Simulation summary

r2SCAN run on zircon (ZrSiO4), interstitial phosphorus (P(i)) finished: nearest-neighbor P-O distance (charge state +3) = 1.58 angstrom, nearest-neighbor P-O distance (charge state +1) = 1.78 angstrom, nearest-neighbor P-O distance (charge state -1) = 1.90 angstrom, nearest-neighbor P-Si distance (charge state -3) = 2.15 angstrom